Computed values

Calculations on the reaction Hf(NMe2)4 → HfC8H24N4(H)* (in which the surface's O-H bond parts, with what it took from the surface in brackets; Hf(NMe2)4 = tetrakis(dimethylamido)hafnium) at a full inhibitor layer of chlorotrimethylsilane (bound by SiMe3Cl + H* → SiC3H9* + HCl; 2.5 per nm²) on amorphous HfO2 with 6.7 OH/nm² (1.19 nm² cell) with HSE06-D3(BJ)//r2SCAN+rVV10 (remark: not checked against measurements; one patch of a glass that a learned potential made) yield a transition-state energy (relative to the separated reactants) of -0.50 eV, an activation barrier (from the adsorbed state) of 0.53 eV and a shift of the transition-state energy by the inhibitor (inhibited less uninhibited surface, each at its best site) of 1.98 eV.

With rev-vdW-DF2//r2SCAN+rVV10, we obtain for the reaction WF6 → WF5* + F* on amorphous Al2O3 with 7.2 OH/nm² (1.11 nm² cell) (remark: r2SCAN+rVV10 missed its lab check on barriers; a higher saddle may lie on the way; one patch of a glass that a learned potential made; other bonds change too; the saddle may be that of another motion; the slab has a lower form) a transition-state energy (relative to the separated reactants) of -1.10 eV.

Calculations on the reaction [C2H3N3]* + Mo(CO)6 → [C2H3N3]Mo(CO)5* + CO at a full inhibitor layer of 1,2,4-triazole (bound by triazole → C2H3N3*; 2.6 per nm²) on clean Mo(110) (1.54 nm² cell) with rev-vdW-DF2//r2SCAN+rVV10 (remark: not checked against measurements; from a constrained structure, not a true saddle) yield a transition-state energy (relative to the separated reactants) of 0.50 eV and an activation barrier (from the adsorbed state) of 0.98 eV.

With r2SCAN+rVV10, we obtain for the reaction [S]* + Hf(OtBu)4 → OtBu* + [S]Hf(OtBu)3* (Hf(OtBu)4 = tetrakis(tert-butoxo)hafnium) at a full inhibitor layer of butanethiol (bound by BuSH → C4H9* + S* + ½ H2; 2.7 per nm²) on clean W(110) (1.48 nm² cell) (remark: not checked against measurements) a transition-state energy (relative to the separated reactants) of 1.91 eV, an activation barrier (from the adsorbed state) of 2.85 eV, a reaction energy (from the separated reactants to the adsorbed products) of 1.53 eV and a reaction energy (from the separated reactants to the separated products) of 5.10 eV.

Calculations on the reaction Hf(NEtMe)4 → C12H31HfN4* + H* (by C-H scission; Hf(NEtMe)4 = tetrakis(ethylmethylamido)hafnium) at a full inhibitor layer of butylphosphonic acid (bound by BuPO3H2 → PC4H10O3* + ½ H2; 5.7 per nm²) on clean Ru(0001) (1.57 nm² cell) with optB88-vdW//r2SCAN+rVV10 (remark: not checked against measurements; a structure isn't fully relaxed; a surface atom is drawn up, over an unknown barrier; from a constrained structure, not a true saddle; its electronic state is in doubt; the inhibitors move aside, over an unknown barrier; the reference layer relaxed to a lower form) yield a transition-state energy (relative to the separated reactants) of 7.78 eV, an activation barrier (from the adsorbed state) of 8.71 eV and a shift of the transition-state energy by the inhibitor (inhibited less uninhibited surface, each at its best site) of 10.41 eV.

Calculations on the reaction O-H* + HfCp2Cl2 → O-Hf(C5H5)Cl2* + CpH (HfCp2Cl2 = dichlorobis(cyclopentadienyl)hafnium) at a full inhibitor layer of acetic acid (bound by AcOH + OH* → C2H3O2* + H2O; 3.4 per nm²) on amorphous SiO2 with 4.1 OH/nm² (1.45 nm² cell) with HSE06-D3(BJ)//r2SCAN+rVV10 (remark: not checked against measurements; a spectator ligand has slipped on or left its metal; one patch of a glass that a learned potential made; the slab has a lower form) yield a transition-state energy (relative to the separated reactants) of 2.72 eV, an activation barrier (from the adsorbed state) of 3.74 eV, a shift of the transition-state energy by the inhibitor (inhibited less uninhibited surface, each at its best site) of 2.60 eV and a reaction energy (from the separated reactants to the adsorbed products) of 1.48 eV.

With r2SCAN+rVV10, we obtain for the reaction [C5H7O2]* + Hf(NMe2)4 → NMe2* + [C5H7O2]Hf(NMe2)3* (Hf(NMe2)4 = tetrakis(dimethylamido)hafnium) at a full inhibitor layer of acetylacetone (enol) (bound by Hacac → C5H7O2* + H*; 2.6 per nm²) on bare C54-TiSi2(001) (1.57 nm² cell) (remark: not checked against measurements; from a constrained structure, not a true saddle; the slab has a lower form) a transition-state energy (relative to the separated reactants) of 1.25 eV and an activation barrier (from the adsorbed state) of 1.86 eV.

With rev-vdW-DF2 on r2SCAN+rVV10 geometries, we obtain for the reaction Si-C + HF → Si-F + H-C of one molecule with one Si-C bond in amorphous SiCN:H with a hydrogen content of 39 at.% (simulation cell Si36N22C28H54) (at one 1.87 Å bond picked for a low transition state, with the attacked Si bonded to 4 C, and the leaving C to 1 H and 3 Si at angles of 85°, 104° and 123° to the bond) (remark: barely checked against measurements; the glass is a bond-switching model; probably about 0.2 eV too low, to judge by coupled cluster on molecules) a transition-state energy (relative to the free gas and the empty glass) of 0.53 eV and an activation barrier (from the molecule's lowest state beside the bond) of 1.08 eV.

With rev-vdW-DF2 on r2SCAN+rVV10 geometries, we obtain for the reaction Si-O + HCl → Si-Cl + H-O of one molecule with one Si-O bond in organosilicate glass (SiCOH) with CH2 as a quarter of its bridges (modelled as Si32C16O48H32) (mean over 3 typical bonds) (remark: barely checked against measurements; the glass is a bond-switching model; probably about 0.2 eV too low, to judge by coupled cluster on molecules; at some sites the attacked bond doesn't fully break; a higher saddle may lie on the way; at some sites a higher saddle may lie on the way) a transition-state energy (relative to the free gas and the empty glass) of 1.54 eV and an activation barrier (from the molecule's lowest state beside the bond) of 1.81 eV.

Calculations on the etch step (*N)2GeF2 + HF(g) + H2O(g) → (*N)GeF3···*NH + H2O(g) (HF adding across the Ge-N back bond, with H2O as the proton's relay; once the site has reacted with 1 HF; Ge in place of the reacting Si atom; the site also has a dative bond to *NH2) on β-Si3N4(0001) with 6.0 × 10¹⁴ NH2/cm² and 6.0 × 10¹⁴ NH/cm² (1.50 nm² cell) with RPBE//r2SCAN+rVV10 (remark: r2SCAN+rVV10 missed its lab check on barriers) yield a transition-state energy (relative to the separated reactants) of 0.47 eV and a reverse barrier (from the adsorbed products) of 0.61 eV.

Calculations on the reaction Si-H + NH3 → Si-NH2 + H2 of one molecule with one Si-H bond in amorphous SiCN:H with a hydrogen content of 21 at.% (simulation cell Si46N32C26H28) (mean over 3 typical bonds) with rev-vdW-DF2 on r2SCAN+rVV10 geometries (remark: barely checked against measurements; the glass is a bond-switching model; this glass's gap and easiest reactions may be those of defects; probably about 0.2 eV too low, to judge by coupled cluster on molecules; at some sites a higher saddle may lie on the way) yield a transition-state energy (relative to the free gas and the empty glass) of 1.90 eV and an activation barrier (from the molecule's lowest state beside the bond) of 1.75 eV.

Calculations on the reaction Si-N + H2 → Si-H + H-N of one molecule with one Si-N bond in Si2N2O in the amorphous state (at one 1.75 Å bond picked as typical, with the attacked Si bonded to 1 O and 3 N, and the leaving N to 3 Si at angles of 119° and 132° to the bond) with r2SCAN+rVV10 (remark: barely checked against measurements; a learned potential made the glass; other bonds change too; probably about 0.2 eV too low, to judge by coupled cluster on molecules; the highest of 2 saddles) yield a transition-state energy (relative to the free gas and the empty glass) of 2.89 eV and an activation barrier (from the molecule's lowest state beside the bond) of 2.45 eV.